First-principles data

1. (BrOF2)(PF6) (Pna21): r²SCAN+rVV10 modulus of rigidity 5 GPa, Young's modulus 14 GPa
2. Ca2ZnN (Cmcm): r²SCAN modulus of rigidity 15 GPa, Young's modulus 40 GPa
3. BaSr2Br6 (P-31m): r²SCAN modulus of rigidity 7 GPa, Young's modulus 18 GPa
4. β-MnS (F-43m): r²SCAN+rVV10 modulus of rigidity 17 GPa, Young's modulus 47 GPa
5. Ga4SnS7 (Pmn21): r²SCAN modulus of rigidity 15 GPa, Young's modulus 38 GPa
6. GdCoRuGe2 (I-4m2): r²SCAN modulus of rigidity 76 GPa, Young's modulus 193 GPa
7. ZrNi2Al5 (I4/mmm): r²SCAN modulus of rigidity 95 GPa, Young's modulus 230 GPa
8. chalcopyrite copper thiogallate: r²SCAN+rVV10 modulus of rigidity 39 GPa, Young's modulus 102 GPa
9. Ba2SrPd (Immm): r²SCAN modulus of rigidity 9 GPa, Young's modulus 21 GPa
10. ferroelectric LiNbO3 (R3c): r²SCAN modulus of rigidity 67 GPa, Young's modulus 169 GPa [measured: shear modulus 68 GPa, Young's modulus 170 GPa]
11. TiNiGe (Pnma): r²SCAN modulus of rigidity 92 GPa, Young's modulus 234 GPa
12. ordered ZnTe0.875S0.125 (F-43m): r²SCAN+rVV10 modulus of rigidity 26 GPa, Young's modulus 67 GPa
13. Ti4BN2 (Cmcm): r²SCAN modulus of rigidity 148 GPa, Young's modulus 365 GPa
14. Sc4SiS2 (Pnma), NM calculation: r²SCAN modulus of rigidity 46.1 GPa, Young's modulus 118 GPa
15. BaZn4GeAs2 (P4/mmm): r²SCAN modulus of rigidity 26.2 GPa, Young's modulus 68.5 GPa
16. ThCo2H6 (P6/mmm): r²SCAN modulus of rigidity 69 GPa, Young's modulus 175 GPa
17. ordered CuIn0.5Ga0.5S2 (I-4): r²SCAN+rVV10 modulus of rigidity 32 GPa, Young's modulus 84 GPa
18. cesium hydroselenate (CsHSeO4) (P21/c): r²SCAN modulus of rigidity 8 GPa, Young's modulus 21 GPa
19. Mn2P4O13 (P21/c): r²SCAN+U modulus of rigidity 42 GPa, Young's modulus 98 GPa
20. TiPN3 (C2/c): r²SCAN modulus of rigidity 142 GPa, Young's modulus 354 GPa
21. GdMn2 (R-3m): r²SCAN modulus of rigidity 36 GPa, Young's modulus 87 GPa
22. Mn5Co3 (Cmmm): r²SCAN modulus of rigidity 99 GPa, Young's modulus 243 GPa
23. KMgP (P4/nmm): r²SCAN+rVV10 modulus of rigidity 22 GPa, Young's modulus 56 GPa
24. Co3Ni13 (Amm2): r²SCAN modulus of rigidity 86 GPa, Young's modulus 229 GPa